First-principles data

- trigonal tin hafnium niobium sulfide (SnHfNb2S8) (P3m1), neutral S monovacancy (site 8 of 8), cell size N_atoms = 48: DFT-LDA density of states within about 0.4 eV of the Fermi level 0.355 states/eV per atom
- orthorhombic intermetallic Nb2W3 (Fmmm), neutral W monovacancy (14-fold site), cell size N_atoms = 35: r2SCAN meta-GGA density of states within about 0.4 eV of the Fermi level 0.620 states/eV per atom
- TaSiAs (P4/nmm), Mn substituting for Ta, 1 in 8: r2SCAN meta-GGA density of states within about 0.4 eV of the Fermi level 0.231 states/eV per atom, spin polarisation near the Fermi level -3.26 %, net spin moment of the cell 2.792 μB, largest spin moment on one atom 3.177 μB
- trigonal intermetallic AgPd2AuSn2 (P-3m1), Au-site Zn, on 1 of 6 sublattice sites: GGA-PBEsol density of states within about 0.4 eV of the Fermi level 0.301 states/eV per atom
- trigonal TaMoS3Se (P3m1), Ta-site Sc, on 1 of 4 sublattice sites: DFT-LDA density of states within about 0.4 eV of the Fermi level 0.263 states/eV per atom
- trigonal dimagnesium plumbide (Mg2Pb) (P-3m1): r2SCAN meta-GGA density of states within about 0.4 eV of the Fermi level 0.358 states/eV per atom
- hexagonal tantalum niobium nitride (Ta2NbN3) (P-62m): r2SCAN meta-GGA density of states within about 0.4 eV of the Fermi level 0.099 states/eV per atom
- trigonal Ta2W2CN3 (P3m1), N-site P (next to 6 W), on 1 of 12 sublattice sites: r2SCAN meta-GGA density of states within about 0.4 eV of the Fermi level 0.209 states/eV per atom
- trigonal molybdenum monophosphide (MoP) (P3m1), P-site As, on 1 of 18 sublattice sites: rev-vdW-DF2 density of states within about 0.4 eV of the Fermi level 0.384 states/eV per atom
- hexagonal indium monobismuthide (InBi) (P63/mmc), (11-20) facet, t_film = 8.7 Å: DFT-LDA density of states within about 0.4 eV of the Fermi level 0.725 states/eV per atom
- Cs (Im-3m): GGA-PBE density of states within about 0.4 eV of the Fermi level 0.853 states/eV per atom, shear modulus (Hill average) 2.94 GPa, Young's modulus (Hill average) 7.83 GPa, elastic constant C11 9.64 GPa, elastic constant C12 6.89 GPa, elastic constant C44 4.84 GPa [experiment: shear modulus 0.65 GPa (bcc, 298 K), Young's modulus 1.69 GPa (bcc), C11 2.47 GPa (bcc, single crystal, 78 K), C12 2.1 GPa (bcc, 298 K), C44 1.48 GPa (bcc, single crystal, 78 K)]
- hexagonal tantalum niobium vanadium nitride (TaNb4VN6) (P-6): GGA-PBEsol density of states within about 0.4 eV of the Fermi level 0.219 states/eV per atom, energy of mixing from Ta5VN6 and Nb5VN6 in the P-6 structure 0.401 meV/atom